[ωB97M-V/SMD//B3LYP-D4] second intermediate in the aqueous cleavage of the Ta-O bond of TaO(OH)2-OTaO(OH)2 (a cluster model of Ta2O5) by HF2⁻ with NH4⁺, 3 further explicit waters, etchant at 1 mol/L, its parts already together, a path on which the metal first binds the new group; at this point: with the bond whole and a new group other than water on the metal: bond order (Wiberg) of the Ta–O linkage to the departing fragment = 0.97, net atomic charge of the tantalum centre from intrinsic atomic orbitals = 2.04 e, IAO partial charge of the leaving oxygen atom = -0.81 e
[detailed balance with unit sticking on rev-vdW-DF2] CO2 adsorbed on Si-terminated CoSi2(111) (remark: this method missed its lab check on binding energies): log10(k_des/s⁻¹) at 200 °C = 9.8, log10(k_des/s⁻¹) at 300 °C = 11.0, log10(k_des/s⁻¹) at 400 °C = 11.9
[ωB97X-D3(BJ)] gaseous Mg(NH2)2⁺, doublet, cation of: diamidomagnesium: Hirshfeld charge of the magnesium atom = 0.91 e, least positive Hirshfeld partial charge on an amido (NH2) ligand = -0.25 e, highest net Hirshfeld charge of any amide (NH2) ligand = 0.34 e, Hirshfeld spin density on Mg = 0.03, lowest Hirshfeld group spin population among the amido ligands = 0.02, max. Hirshfeld spin on one NH2 ligand = 0.95
[HSE06 on r2SCAN+rVV10 geometries] t-phase HfO2 (space group P42/nmc) with 6.25 cation% Si, clamped to the polar phase's (111) plane at -3% biaxial strain, in its own lowest orientation, one quasi-random Hf30Si2O64 cell (remark: not checked against measurements; the tetragonal cell is distorted, and is tetragonal only on average): theoretical electronic band gap (counting any defect levels) = 6.22 eV
[RPBE//rev-vdW-DF2] Rh(CH2CHCH2)(CO)* → Rh(CO)* + CH2CHCH2* on Rh(211) (remark: this method puts whole depositions too far uphill): reaction energy E_rxn, non-interacting separate adsorbates = -0.29 eV
[PBE0-D3(BJ)//ωB97X-D3(BJ)] gas-phase dissociative electron attachment e⁻ + BH2(OtBu) → BH2 + OtBu⁻ (remark: not checked against measurements): thermodynamic threshold (T = 0 K) = 4.17 eV
[r2SCAN+rVV10] Ruddlesden-Popper Sr3Ti2O7 supercell (2 f.u.) in which Zr replaces 2 of the Ti atoms, lowest arrangement found, stress-free, space group P21/m, the ideal Ruddlesden-Popper cell's axes a ≤ b (remark: not checked against measurements; functionals disagree on whether it's polar; its symmetry isn't settled; includes local shifts around the defects): P_ionic from formal oxidation states = 0.0 μC/cm²
[scalar-relativistic r2SCAN] an isolated pair of neutral Cu and In atoms, lowest electronic state found: HOMO eigenvalue at an interatomic distance of 0.7 Å = -5.62 eV, HOMO eigenvalue at an interatomic distance of 0.8 Å = -5.84 eV, HOMO eigenvalue at an interatomic distance of 0.9 Å = -5.71 eV, HOMO eigenvalue at an interatomic distance of 1 Å = -5.71 eV, HOMO eigenvalue at an interatomic distance of 1.1 Å = -4.98 eV, HOMO eigenvalue at an interatomic distance of 1.2 Å = -4.53 eV
[harmonic transition-state theory on RPBE//rev-vdW-DF2] surface reaction RuOF_ads → RuO_ads + F_ads on Ru(0001) with 23.6 × 10¹⁴ cm⁻² of preadsorbed B, 1.02 nm² cell (remark: a pose with a barely broken bond is lower; an adsorbed state may be short-lived; the layer has a lower arrangement that the search missed; the surface itself rearranges; the search may have missed a lower arrangement of the layer; only an estimate, as no saddle converged): log10 kf(200 °C) in s⁻¹ = 12.0, log10 kf(300 °C) in s⁻¹ = 12.2, log10 kf(400 °C) in s⁻¹ = 12.2
[HSE06 on r2SCAN geometries] Ga2O3 in the amorphous state, O atom (neighbours Ga at 1.85 Å (which has 3 O), Ga at 1.87 Å (5 O), Ga at 1.99 Å (6 O); 2.9 Å from the defect) at an O vacancy holding one H (charge 0; as H on metal; the missing O was bonded to 3 Ga; nearest metals Ga at 1.6 Å, Ga at 1.8 Å, Ga at 2.0 Å, Ga at 3.2 Å and Ga at 3.4 Å) (remark: a learned potential made the glass; this form is never the stable one in HSE06): s-like net spin within the atom's PAW radius = 0.006 electrons, p contribution to the atom's net spin in its projector augmented-wave (PAW) sphere = 0.059 electrons
[B3LYP-D4/C-PCM] the second transition state in the aqueous cleavage of the Si-O bond of Si(OSiH3)3-OH (a cluster model of SiO2) by H2F3⁻, 3 further explicit waters, etchant at 1 mol/L, associative path; at this point: Si-O breaks: interatomic distance r(Si-O) for the bond to the departing group = 2.315 Å, magnitude of the unstable-mode frequency = 122 1/cm
[PBEsol on r2SCAN+rVV10 geometries] a free-standing (111) film of 5 cation layers cut from polar orthorhombic (Pca21) HfO2, polar axis c, with 1 × (O²⁻ added on the positive face and O²⁻ taken off on the negative face) per 45 Å² cell (remark: not checked against measurements): relative energy of the parent bulk polymorph, referenced to bulk monoclinic P21/c = 60.0 meV per cation, vacuum level offset ΔE_vac (positive polar face minus negative polar face) = 0.78 eV
[HSE06] 4H-silicon carbide, Cl at the C position, 4H polytype, hexagonal (h) C site, charge +3 (remark: from a small supercell, whose images affect the defect strongly): Cl–Si interatomic distance (3 closest Si neighbours) = 2.25 Å, spring constant along the Cl–Si axis for each of the 3 nearest Si atoms = 3.3 eV/Å², Cl–Si distance (4th nearest Si atom) = 2.29 Å, spring constant along the line from chlorine to the 4th closest silicon atom = 2.6 eV/Å²
[r2SCAN+rVV10] P_S in free-standing monolayer Janus 2H-MoSSe (remark: such values missed their lab check): (1+/0) CTL above the VBM = -0.27 eV, (1+/0) CTL below the CBM = 1.94 eV, charge-state transition energy E(+1/0) on the absolute vacuum scale = -6.15 eV, (0/1-) CTL above the VBM = 0.71 eV, (0/1-) CTL below the CBM = 0.96 eV, charge-state transition energy E(0/-1) on the absolute vacuum scale = -5.17 eV
[r²SCAN] beta-Si3N4 (P63/m), B on Si's site next to C on Si's site, charge +1, Cs symmetry, local vibrational mode: the 4th highest of 4 found about its light atoms, mostly of atoms other than the defect's C and B, in a phonon gap (remark: its lab check passed, but had no case like this; further local modes may be missing): change in harmonic wavenumber when the defect's boron-11 atom is replaced by boron-10 = 4.1 1/cm, Δω_harm (¹⁴N → ¹⁵N at an N site 1.59 Å from the defect B) = -12.8 1/cm
[r2SCAN+rVV10] CH2 adsorbed on a bare RuAl(110) slab, coverage 1.00 per nm², intact: shortest interfacial C-Al bond, adsorbate C to substrate Al = 2.19 Å, shortest interfacial C-Ru bond, adsorbate C to substrate Ru = 2.09 Å, largest-magnitude change in C-H bond length on adsorption (signed) = 0.032 Å
[transition-state theory on r2SCAN-D4//PBE0-D3(BJ)] the gas-phase reaction BCl2(NHMe) → BHCl2 + HN=CH2 (remark: not checked against measurements): log10 k∞ (s⁻¹) at 200 °C = -16.9, log10 k∞ (s⁻¹) at 300 °C = -11.6, log10 k∞ (s⁻¹) at 400 °C = -8.0
[optB88-vdW//rev-vdW-DF2] the reaction CH3O* → CH3* + O* on Ni(111) (remark: not checked against measurements): reaction energy E_rxn, non-interacting separate adsorbates = -0.22 eV
[r²SCAN] amorphous In-Ga oxide (In:Ga = 2:1), In atom (bonded to 5 O; to 6 O without the defect; 2.43 Å from the defect) at an O vacancy (charge +2; the missing O was bonded to 1 In and 2 Ga; nearest metals Ga at 2.3 Å, Ga at 2.4 Å, In at 2.4 Å, Ga at 3.1 Å and Ga at 3.1 Å) (remark: such values missed their lab check, which had only other elements; a learned potential made the glass; the structure isn't a minimum in HSE06; includes a lasting rearrangement of the glass): ¹¹⁵In NQCC (C_Q) = 219 MHz, electric-field-gradient (EFG) asymmetry η = 0.39
[rev-vdW-DF2//r2SCAN+rVV10] SiH2(NEt2)2 adsorbed on amorphous InGaZnO4 with 6.9 OH per nm², coverage 0.43 per nm², intact (remark: not checked against measurements; one small patch, and a learned potential made the glass; the surface is metastable, as it has a lower form; at best metastable, as a reacted form is lower in r2SCAN+rVV10; a bond of the surface opens): adsorption energy E_ads (negative = exothermic) = -1.42 eV
[ωB97M-V//ωB97X-D3(BJ)] gas-phase dissociative ionization e⁻ + nPrOH → CH2CH2OH + CH3⁺ + 2 e⁻, parent molecule: 1-propanol: thermodynamic threshold (T = 0 K) = 13.55 eV
[rev-vdW-DF2] L12 Pt3Zn (Pm-3m) (remark: not checked against measurements): ΔHf(298 K), harmonic approximation = -0.316 eV atom⁻¹
[HSE06] an adatom of Pt on free-standing monolayer InSe (remark: such sites, shapes and spins missed their lab check): total spin moment, charge state -1 = 1 μB, d_min(Pt–Se) in charge state -1 = 2.41 Å, height of platinum above the surface atomic plane of the 2D layer (charge state -1) = 0.05 Å, Bader net charge on platinum in charge state -1 = -0.44 e
[r2SCAN with a full core hole] amorphous 4:2:3 indium-gallium-zinc oxide, O atom (neighbours Ga at 1.83 Å (which has 4 O), In at 2.19 Å (6 O), In at 2.24 Å (6 O), Zn at 2.33 Å (5 O)), defect-free, quenched sample 3, 1 eV broadening, energy scale calibrated to ZnO's measured peak (remark: such values missed their lab check; a learned potential made the glass): O K-edge absorption threshold (taken at a cross-section of 0.25 Mb) = 532.14 eV, absorption-weighted mean photon energy ⟨E⟩ at the O K edge from 528 to 548 eV = 538.15 eV, O K-edge XAS peak position (1st of 2 peaks) = 534.2 eV, E_peak (O K-edge XAS, 2nd of 2 peaks) = 536.9 eV
[transition-state theory on r2SCAN+rVV10] amorphous Al2O3 surface with an OH density of 7.2 nm⁻², bis(ethylbenzene)molybdenum adsorbed on a full inhibitor layer of butylphosphonic acid (bound by BuPO3H2 + OH* → PC4H10O3* + H2O; 5.4 per nm²), less one molecule per cell,, 1.11 nm² cell (remark: not checked against measurements; crowded by its periodic images; one patch of a glass that a learned potential made; the reference layer relaxed to a lower form; the slab has a lower form; with estimated vibrations): Ea(molecular desorption, 250 °C) in the Arrhenius rate law = 0.77 eV, log10 of the prefactor of molecular desorption in s⁻¹ at 250 °C = 18.4, log10[k_des,mol (s⁻¹)] at 150 °C = 9.2, log10[k_des,mol (s⁻¹)] at 250 °C = 11.0, log10[k_des,mol (s⁻¹)] at 350 °C = 12.2
[harmonic transition-state theory on rev-vdW-DF2] CCHCHCCHCC* → CHCCHCC* + CHC* on Mo(110) (remark: this method missed its lab check on barriers): log10 kf(200 °C) in s⁻¹ = 4.0, log10 kf(300 °C) in s⁻¹ = 5.6, log10 kf(400 °C) in s⁻¹ = 6.7, log10 of the reverse rate coefficient in s⁻¹ per surface site at 300 °C, for unit coverages of the reacting species = -1.2
[LDA] an antiparallel bilayer of HfS2 in AbC CbA stacking, at +4% biaxial strain, sites lettered from the bottom, anions in capitals (remark: not checked against measurements): ΔE vs. AbC AcB stacking = 47.23 meV per unit cell, interlayer gap Δz between the interfacial atomic planes = 3.405 Å
[r2SCAN+rVV10//rev-vdW-DF2] *C2H6 → *C2H5 + *H over Pt(111) (remark: not checked against measurements): reaction energy E_rxn, non-interacting separate adsorbates = -0.37 eV
[rev-vdW-DF2 on r2SCAN+rVV10 geometries] borophosphosilicate glass with three B and two P to 14 Si (modelled as Si28B6P4O75), reaction P-O + H2O → P-OH + H-O of one molecule with one P-O bond, at one 1.56 Å bond picked as typical, with the attacked P bonded to 4 O, and the leaving O to 1 P and 1 Si at an angle of 151° to the bond (remark: the same calculation in r2SCAN+rVV10 missed its lab check on reaction energies; the glass is a bond-switching model): ΔE_rxn (vs. free molecule + empty glass, negative = favourable) = -0.40 eV
[transition-state theory on optB88-vdW//r2SCAN+rVV10] amorphous SiO2 surface with an OH density of 4.1 nm⁻², reaction O-H* + Hf(MeCp)2Me2 → O-Hf(MeCp)2Me* + CH4 (Hf(MeCp)2Me2 = dimethylbis(methylcyclopentadienyl)hafnium), 1.45 nm² cell, gas at 10 Pa (remark: r2SCAN+rVV10 missed its lab check on sticking probabilities; one patch of a glass that a learned potential made; the slab has a lower form): log10 of net reaction events per site per second at 150 °C, disregarding competing reactions = 4.1, log10 of net reaction events per site per second at 250 °C, disregarding competing reactions = 4.0, log10 of net reaction events per site per second at 350 °C, disregarding competing reactions = 3.6, log10 of net reaction events per site per second at 450 °C, disregarding competing reactions = 2.9
[r2SCAN-D4//ωB97X-D3(BJ)] gas-phase dissociative ionization e⁻ + Sn(OMe) → Sn + OCH3⁺ (rearranged) + 2 e⁻ (remark: not checked against measurements; an atom's spin-orbit lowering may be too small): thermodynamic threshold (T = 0 K) = 10.49 eV
[transition-state theory on rev-vdW-DF2//r2SCAN+rVV10] otherwise clean AlAs(110), reaction C2H5* → H* + C2H4(g) (β-hydride elimination; the group's β H atom goes to a surface As atom that is bonded to its site) at two bonded surface atoms (Al-C2H5 and bare As), 1.36 nm² cell (remark: not checked against measurements; the products lie above the transition state): base-10 logarithm of the barrier-crossing rate constant in s⁻¹ at 400 °C = 3.2, base-10 logarithm of the barrier-crossing rate constant in s⁻¹ at 550 °C = 4.9, base-10 logarithm of the barrier-crossing rate constant in s⁻¹ at 700 °C = 6.1